{"formula": "amorphous-phase InGaZnO4", "case": "Zn atom (bonded to 4 O; 3.66 Å from the defect) at an O vacancy (charge 0; the missing O was bonded to 3 In and 1 Ga; nearest metals In at 1.5 Å, In at 2.1 Å, Ga at 2.5 Å, In at 2.8 Å and Ga at 3.5 Å)", "xc": "LAK on r2SCAN geometries", "remark": "such values missed their lab check; a learned potential made the glass", "⁶⁷Zn C_Q [MHz]": 17.9}